Formula; System; Theory; Remark; Heat of reaction at 298 K (ΔH) [eV]
reaction Rh(Me-amd)(CO)2(g) + [Al(CH3)2Cl]2(g) + 2 H2(g) → RhAl(s) + Al(Me-amd)Cl2(g) + 2 CO(g) + 4 CH4(g); Me-amd: N,N'-dimethylacetamidinate; ωB97M-V with measured sublimation enthalpies and rev-vdW-DF2's formation energy of the solid; this method missed its lab check; -4.68
reaction Rh(CH2CHCH2)3(g) + 3/4 CH3OH(g) → Rh(s) + 3 CH3CHCH2(g) + 3/4 CO(g); -; ωB97M(2) with measured sublimation enthalpies; the same calculation in ωB97M-V missed its lab check; -1.02
reaction 3 Ni(CH2CHCH2)Cp(g) + 1/2 [AlCl3]2(g) + 9/10 H2(g) → Ni3Al(s) + 24/5 CpH(g) + 3 HCl(g); -; ωB97M-V with measured sublimation enthalpies and rev-vdW-DF2's formation energy of the solid; this method missed its lab check; -0.62
reaction Mo(acac)3(g) + 3/4 (CH3)2NNH2(g) → Mo(s) + 3/4 CH3NCH2(g) + 45/8 C2H4(g) + 3 CO2(g) + 3/4 HCN(g); acac: acetylacetonate; ωB97M(2) with measured sublimation enthalpies; the same calculation in ωB97M-V missed its lab check; 4.49
reaction 2 Ni(Me-amd)2(g) + 1/2 Si2H6(g) → Ni2Si(s) + 4 CH3NC(CH3)NCH2(g) + 7/2 H2(g); Me-amd: N,N'-dimethylacetamidinate; ωB97M-V with measured sublimation enthalpies and rev-vdW-DF2's formation energy of the solid; this method missed its lab check; 0.84
reaction Ir(C2H4)2(acac)(g) + 1/6 Zn(C2H5)2(g) → Ir(s) + 1/6 Zn(g) + 2 C2H4(g) + 11/6 C2H2(g) + 2 CO(g) + 5/2 H2(g); acac: acetylacetonate; ωB97M-V with measured sublimation enthalpies; this method missed its lab check; 6.01
reaction 6 Al(CH3)3(g) + 1/2 [ScI3]2(g) → Al3Sc(s) + 3 AlI(g) + 18 CH3(g); -; ωB97M-V with measured sublimation enthalpies and rev-vdW-DF2's formation energy of the solid; this method missed its lab check; 35.96
the reaction Co(iPr-dad)2(g) → Co(s) + 10/3 CH3CHCH2(g) + 4 HCN(g) + 2 CH4(g); iPr-dad: 1,4-diisopropyl-1,4-diazabutadiene; ωB97M(2) with measured sublimation enthalpies; the same calculation in ωB97M-V missed its lab check; 4.86
reaction 5 Ni(EtCp)2(g) + 3 AlI3(g) → Ni5Al3(s) + 10 cyclo[C(CHCH3)CHCHCHCH](g) + 5 H2(g) + 9/2 I2(g); -; ωB97M-V with measured sublimation enthalpies and rev-vdW-DF2's formation energy of the solid; this method missed its lab check; 12.50
the reaction NbBr5(g) + 13/4 SiH2Cl2(g) → NbSi2(s) + 5/4 SiBr4(g) + 13/2 HCl(g); -; CCSD(T) with measured sublimation enthalpies and rev-vdW-DF2's formation energy of the solid; -; 1.89
reaction 2 Al(CH3CH(CH2)CH3)3(g) + IrCp(CO)2(g) → IrAl(s) + AlCp(g) + 6 CH3C(CH2)CH3(g) + 2 CO(g) + 3 H2(g); -; ωB97M-V with measured sublimation enthalpies and rev-vdW-DF2's formation energy of the solid; this method missed its lab check; 3.61
gas-to-solid reaction forming one CoSi₂(s) from Co(CO)₄(g) and 2 SiH₃N(CH₃)₂(g), with 2 CH₃NCH₂(g), 4 CO(g) and 4 H₂(g) as by-products; -; ωB97M-V with measured sublimation enthalpies and rev-vdW-DF2's formation energy of the solid; this method missed its lab check; 1.16
reaction 3 Mo(CO)6(g) + 2 SiH2I2(g) → Mo3Si(s) + SiI4(g) + 18 CO(g) + 2 H2(g); -; ωB97M(2) with measured sublimation enthalpies and rev-vdW-DF2's formation energy of the solid; the same calculation in ωB97M-V missed its lab check; 7.73
reaction RuH2(PF3)4(g) + 3/2 [Al(CH3)2Cl]2(g) + 1/2 H2(g) → RuAl(s) + 2 Al(CH3)3(g) + 4 PF3(g) + 3 HCl(g); -; ωB97M-V with measured sublimation enthalpies and rev-vdW-DF2's formation energy of the solid; this method missed its lab check; 6.38
reaction 3 Ni(CH2CHCH2)2(g) + SiH4(g) → Ni3Si(s) + 5 CH3CHCH2(g) + CH2CCH2(g); -; CCSD(T) with measured sublimation enthalpies and rev-vdW-DF2's formation energy of the solid; -; -4.52
reaction 3 Ir(Me-amd)(CO)2(g) + 10 SiH3Cl(g) → Ir3Si5(s) + 3 CH3CHNCH3(g) + 5 SiCl2(g) + 3 HCN(g) + 6 CO(g) + 33/2 H2(g); Me-amd: N,N'-dimethylacetamidinate; CCSD(T) with measured sublimation enthalpies and rev-vdW-DF2's formation energy of the solid; -; 7.64
the reaction Ru(PF3)5(g) + 15/2 CH3OH(g) → Ru(s) + 15/2 CO(g) + 5 PH3(g) + 15 HF(g); -; ωB97M-V with measured sublimation enthalpies; this method missed its lab check; 17.33
the reaction Ni(PF3)4(g) + SiHCl3(g) + H2(g) → NiSi(s) + 4 PF3(g) + 3 HCl(g); -; ωB97M-V with measured sublimation enthalpies and rev-vdW-DF2's formation energy of the solid; this method missed its lab check; 2.28
reaction MoOCl4(g) + 5/3 Si3H8(g) → MoSi2(s) + 2 SiCl2(g) + SiO(g) + 20/3 H2(g); -; ωB97M-V with measured sublimation enthalpies and rev-vdW-DF2's formation energy of the solid; this method missed its lab check; -2.54
the reaction Pt(CH3)2(cod)(g) + 2 SiH2Cl2(g) → PtSi(s) + CH2CHCCH(g) + SiCl2(g) + 2 C2H2(g) + 3 H2(g) + 2 CH3(g) + 2 HCl(g); cod: 1,5-cyclooctadiene; CCSD(T) with measured sublimation enthalpies and rev-vdW-DF2's formation energy of the solid; -; 10.97
reaction 2 Ru(dmbd)(CO)3(g) + 3 SiH4(g) → Ru2Si3(s) + 4 CH3CCH(g) + 6 CO(g) + 8 H2(g); dmbd: 2,3-dimethylbutadiene; ωB97M(2) with measured sublimation enthalpies and rev-vdW-DF2's formation energy of the solid; the same calculation in ωB97M-V missed its lab check; 7.93
reaction 3 RhCp(CO)2(g) + 8 SiH2I2(g) → Rh3Si4(s) + 3 CpH(g) + 4 SiI4(g) + 6 CO(g) + 13/2 H2(g); -; ωB97M-V with measured sublimation enthalpies and rev-vdW-DF2's formation energy of the solid; this method missed its lab check; -4.44
the reaction RhH(PF3)4(g) + SiH3N(CH3)2(g) → RhSi(s) + 4 PF3(g) + CH3NCH2(g) + 5/2 H2(g); -; CCSD(T) with measured sublimation enthalpies and rev-vdW-DF2's formation energy of the solid; -; 1.38
reaction 2 Rh(CH2CHCH2)3(g) + 9 AlH3(N(CH3)3)(g) → Rh2Al9(s) + 9 N(CH3)3(g) + 9 C2H4(g) + 21/2 H2(g); -; ωB97M(2) with measured sublimation enthalpies and rev-vdW-DF2's formation energy of the solid; the same calculation in ωB97M-V missed its lab check; -3.56
reaction 5 Al(N(CH3)2)3(g) + TiCpCl3(g) → TiAl2(s) + 3 AlCl(g) + 15 CH3NCH2(g) + 5/2 C2H2(g) + 15/2 H2(g); -; ωB97M(2) with measured sublimation enthalpies and rev-vdW-DF2's formation energy of the solid; the same calculation in ωB97M-V missed its lab check; 30.03
reaction Ti(N(CH3)2)2Cl2(g) + 11/3 [Al(CH3)2Cl]2(g) + 9/2 H2(g) → Al3Ti(s) + 11/3 Al(CH3)Cl2(g) + 2/3 AlCl3(g) + 2 CH3NCH2(g) + 11 CH4(g); -; ωB97M-V with measured sublimation enthalpies and rev-vdW-DF2's formation energy of the solid; this method missed its lab check; 0.84
the reaction Cu(dmap)2(g) + 2 Al(C2H5)3(g) → CuAl2(s) + Hdmap(g) + CH3N(CH3)CH2C(CH3)O(g) + 6 C2H4(g) + 3 H2(g); Hdmap: 1-dimethylamino-2-propanol, dmap: 1-dimethylamino-2-propoxide; ωB97M(2) with measured sublimation enthalpies and rev-vdW-DF2's formation energy of the solid; the same calculation in ωB97M-V missed its lab check; 4.11
reaction 5 Al(C2H5)3(g) + TaI5(g) → Ta(s) + 5 Al(C2H5)2I(g) + 5/2 C2H4(g) + 5/2 C2H6(g); -; ωB97M-V with measured sublimation enthalpies; this method missed its lab check; -2.89
gas-to-solid reaction forming one NiSi₂(s) from Ni(PF₃)₄(g) and 6 SiH₂I₂(g), with 4 SiHI₃(g), 4 PF₃(g) and 4 H₂(g) as by-products; -; ωB97M-V with measured sublimation enthalpies and rev-vdW-DF2's formation energy of the solid; this method missed its lab check; -0.28
the reaction TaF5(g) + 13/4 SiH3N(CH3)2(g) → TaSi2(s) + 5/4 SiF4(g) + 13/4 CH3NCH2(g) + 13/2 H2(g); -; ωB97M-V with measured sublimation enthalpies and rev-vdW-DF2's formation energy of the solid; this method missed its lab check; 1.18
the reaction 5/2 [Al(N(CH3)2)3]2(g) + [NiCl2]2(g) → Ni2Al3(s) + 2 Al(N(CH3)2)Cl2(g) + 13/2 HN(CH3)2(g) + 13/2 CH3NCH2(g); -; ωB97M(2) with measured sublimation enthalpies and rev-vdW-DF2's formation energy of the solid; the same calculation in ωB97M-V missed its lab check; 8.00
reaction 2 Co(EtCp)2(g) + 9/2 [Al(N(CH3)2)3]2(g) + 49/2 H2(g) → Co2Al9(s) + 27 CH3NCH2(g) + 28 CH4(g); -; ωB97M(2) with measured sublimation enthalpies and rev-vdW-DF2's formation energy of the solid; the same calculation in ωB97M-V missed its lab check; 19.54